Simulation summary

| Compound | Space group | System | Theory | Remark | Result |
|---|---|---|---|---|---|
| hydroxylated hexagonal La₂O₃(0001) surface at a coverage of 10.0 OH nm⁻² | - | surface O atom (bonded to 3 La, and to Si of the adsorbate; 0.1 Å below the adsorbate-free surface's top heavy atom) beside the adsorbed product of the step O-H* + SiMe3(NMe2) → O-SiMe3* + HNMe2, adsorbed at a surface density of 0.83 × 10¹⁴ per cm² | HSE06 ΔSCF on r²SCAN+rVV10 geometries | its lab check passed, but had no case like this; one of several forms of this termination; the surface is metastable, as it has a lower form; the substrate's O line converged slowly; the product may have lower forms; a little less sure, as it converged slowly | core-level O 1s binding-energy shift (relative to the substrate's own line) 1.83 eV |
| InGaZnO4 | P2/m | vacancy of In next to interstitial H, Ga and Zn ordered in rows, charge -2, on the In site with 6 O at 2.15 to 2.21 Å, atom: O with 1 Zn at 1.89 Å and 2 In at 2.06 Å, 2.4 Å from the defect | HSE06 ΔSCF on r²SCAN geometries | such values missed their lab check | core-level O 1s binding-energy shift (relative to the same site in the perfect crystal) -1.64 eV; core-level O 1s binding-energy shift (relative to the mean over O's sites in the perfect crystal) -1.88 eV |
| HfO₂/Si(001) interface | - | O atom (bonded to 3 Hf at 2.04 to 2.12 Å; 2.7 Å from the defect's centre; 5.1 Å into the amorphous HfO2 from the interface) at an O vacancy (charge +2; 4.2 Å into the amorphous HfO2 from the interface) in a stack | r²SCAN ΔSCF on HSE06 geometries | atoms' shifts narrowly missed their lab check; one small model of the interface; includes a wider rearrangement of the stack; atoms move off their sites; the defect has rebonded away from its first site; not converged with the cell's size | core-level O 1s binding-energy shift (relative to the same atom without the defect) 0.43 eV |
| amorphous ternary oxide containing indium and zinc in a mole ratio of 1 to 5 | - | O atom (neighbours Zn at 1.92 Å (which has 4 O), Zn at 1.94 Å (4 O), Zn at 1.95 Å (4 O), Zn at 2.14 Å (4 O); 2.42 Å from the defect) at interstitial H (charge -1; as H on metal; nearest metals Zn at 1.6 Å, Zn at 1.7 Å, Zn at 2.7 Å, Zn at 2.7 Å and Zn at 2.8 Å) | LAK ΔSCF on r²SCAN geometries | not checked against measurements; a learned potential made the glass; usually not the lowest form at this charge; without the cell's charged background, about 0.2 eV higher per unit of positive charge | core-level O 1s binding-energy shift (relative to its element's mean in the defect-free film) -0.27 eV |
| wurtzite ZnO | P63mc | vacancy of Zn next to interstitial H, charge -1, atom: O with 1 H at 0.98 Å and 3 Zn at 2.03 to 2.04 Å, 1.0 Å from the defect | HSE06 ΔSCF on r²SCAN geometries | such values missed their lab check | core-level O 1s binding-energy shift (relative to the perfect crystal) 1.47 eV |
| amorphous ternary oxide containing indium and zinc in a mole ratio of 1 to 2 | - | O atom (neighbours Zn at 1.99 Å (which has 4 O), In at 2.09 Å (5 O), In at 2.18 Å (6 O)), quenched sample no. 1, free of defects | LAK ΔSCF on r²SCAN geometries | not checked against measurements; a learned potential made the glass | core-level O 1s binding-energy shift (relative to its element's mean in the defect-free film) -0.39 eV |
| In-Ga-Zn oxide (amorphous, 1:3:2 metal atomic ratio) | - | O atom (neighbours Ga at 1.85 Å (which has 4 O), Zn at 1.90 Å (4 O), Ga at 2.09 Å (5 O); 3.48 Å from the defect) at an O vacancy (charge +2; the missing O was bonded to 3 Ga; nearest metals Ga at 1.7 Å, Ga at 1.9 Å, Zn at 3.1 Å, Zn at 3.3 Å and Ga at 3.4 Å) | HSE06 ΔSCF on r²SCAN geometries | not checked against measurements; a learned potential made the glass; includes a lasting rearrangement of the glass; without the cell's charged background, about 0.2 eV higher per unit of positive charge | core-level O 1s binding-energy shift (relative to its element's mean in the defect-free film) -0.57 eV |
| HfO₂/SiO₂/(110) Si heterostructure | - | O atom (bonded to 1 Si at 1.60 Å and 1 Hf at 1.94 Å with an angle of 142°; 3.3 Å from the defect's centre; 1.3 Å into the amorphous SiO2 from the SiO2/HfO2 interface nearest the channel's lower face) at interstitial H (charge -1; 2.3 Å into the amorphous SiO2 from the SiO2/HfO2 interface nearest the channel's lower face) in a stack | PBEsol ΔSCF on HSE06 geometries | atoms' shifts narrowly missed their lab check; one small model of the interface; a bond of the stack has broken | core-level O 1s binding-energy shift (relative to the same atom without the defect) -0.10 eV; initial-state part of the O 1s shift (relative to the same atom without the defect) -0.08 eV; final-state (screening) part of the O 1s shift (relative to the same atom without the defect) -0.02 eV |
| Al2O3 on Al0.25Ga0.75N(0001) | - | O atom (bonded to 3 Al at 1.85 to 1.90 Å; 2.4 Å from the defect's centre; 1.3 Å into the amorphous Al2O3 from the interface at the N face (000-1) of Al0.25Ga0.75N) at an O vacancy (charge +1; spin moment 1 μB; 3.2 Å into the amorphous Al2O3 from the interface at the N face (000-1) of Al0.25Ga0.75N) in a stack | HSE06 ΔSCF | atoms' shifts narrowly missed their lab check; one small model of the interface; the glass has partly ordered; the mean of any spin-split line | core-level O 1s binding-energy shift (relative to the mean line inside the amorphous Al2O3 without the defect) 0.86 eV |
| monoclinic hafnium dioxide | - | lead at the hafnium position (Pb_Hf), charge 0, atom: O with 3 Hf at 2.17 to 2.23 Å and 1 Pb at 2.18 Å, 2.2 Å from the defect | r²SCAN ΔSCF | such values missed their lab check | core-level O 1s binding-energy shift (relative to the same site in the perfect crystal) 0.01 eV; core-level O 1s binding-energy shift (relative to the mean over O's sites in the perfect crystal) 0.25 eV; initial-state part of the O 1s shift (relative to the same site in the perfect crystal) 0.32 eV; final-state (screening) part of the O 1s shift (relative to the same site in the perfect crystal) -0.31 eV |
| In-Ga-Zn oxide (amorphous, 1:4:1 metal atomic ratio) | - | O atom (of a hydroxyl; neighbours Ga at 1.85 Å (which has 4 O), In at 2.22 Å (6 O); H at 0.969 Å; 0.97 Å from the defect) at interstitial H (charge +1; as a hydroxyl; nearest metals Ga at 2.5 Å, In at 2.7 Å, Ga at 2.8 Å, In at 3.1 Å and Ga at 3.2 Å) | r²SCAN ΔSCF | a learned potential made the glass; without the cell's charged background, about 0.2 eV higher per unit of positive charge | core-level O 1s binding-energy shift (relative to its element's mean in the defect-free film) 1.61 eV |
| amorphous In-Ga-Zn oxide (In:Ga:Zn = 1:1:2) | - | O atom (of those within 4 Å) whose 1s level changes most at an O vacancy holding two H (charge 0) | HSE06 ΔSCF on r²SCAN geometries | not checked against measurements; a learned potential made the glass; some sites include a lasting rearrangement of the glass | core-level O 1s binding-energy shift (relative to its element's mean in the defect-free film, mean over 5 sites) -0.11 eV; core-level O 1s binding-energy shift (relative to its element's mean in the defect-free film, lowest of 5 sites) -0.85 eV; core-level O 1s binding-energy shift (relative to its element's mean in the defect-free film, highest of 5 sites) 0.35 eV; scatter (1σ) of the core-level O 1s binding-energy shift (over 5 sites) 0.51 eV |
| amorphous Al₂O₃ with an amorphous HfO₂ overlayer | - | O atom (bonded to 3 Al at 1.74 to 1.85 Å; 2.4 Å from the defect's centre; 3.0 Å into the amorphous Al2O3 from the interface) at an O vacancy (charge 0; 1.9 Å into the amorphous Al2O3 from the interface) in a stack | r²SCAN ΔSCF on HSE06 geometries | atoms' shifts narrowly missed their lab check; one small model of the interface | core-level O 1s binding-energy shift (relative to the same atom without the defect) 0.26 eV |
| O-covered Mo(110) (0.50 ML, threefold sites, 2×1) | - | O atom (bonded to Mo, and to 2 Mo of the surface) of intact adsorbed MoO2Cl2, adsorbed at a surface density of 0.89 × 10¹⁴ per cm² | RPBE ΔSCF on r²SCAN+rVV10 geometries | not checked against measurements; partly dissociated, with a bond stretched by over 18% | core-level O 1s binding-energy shift (relative to O bonded to Mo in gaseous MoO2Cl2, after adding the adsorbate-free surface's work function) -2.66 eV |
| SiO₂/4H-SiC(112̄0) stack | - | O atom (bonded to 2 Si at 1.62 to 1.64 Å with an angle of 132°; 4.3 Å from the defect's centre; 5.4 Å into the amorphous SiO2 from the interface) at an O vacancy (charge +2; 4.0 Å into the amorphous SiO2 from the interface) in a stack | PBEsol ΔSCF on HSE06 geometries | atoms' shifts narrowly missed their lab check; one small model of the interface; not converged with the cell's size | core-level O 1s binding-energy shift (relative to the same atom without the defect) 1.02 eV; initial-state part of the O 1s shift (relative to the same atom without the defect) 1.07 eV |
| clean MgO(100) | - | O atom (bonded to C, and to Mg of the surface; one of 2 alike) of intact adsorbed CO2, adsorbed at a surface density of 0.71 × 10¹⁴ per cm² | HSE06 ΔSCF on r²SCAN+rVV10 geometries | not checked against measurements | core-level O 1s binding-energy shift (relative to O bonded to C in gaseous CO2) -5.39 eV |